1. ZrGeO$_{4}$ (#88), (001) surface plane: r²SCAN (remark: on (001), O next to Zr, H to O) energy of H2O's fragments side by side in the try's functional -0.77 eV
2. MgVO3 (Cmcm), (111) surface: r²SCAN (remark: on (111), O next to V, H to O) energy of H2O's fragments side by side in the try's functional -1.33 eV
3. orthorhombic CaTiO$_{3}$, (001) surface plane: r²SCAN (remark: on (001), nearest to O and Ti) energy of H2O's fragments side by side in the try's functional -1.22 eV
4. La$_{3}$AlO$_{6}$ (#36), (110) surface plane: r²SCAN (remark: on (110), O next to La, H to O) energy of H2O's fragments side by side in the try's functional -1.18 eV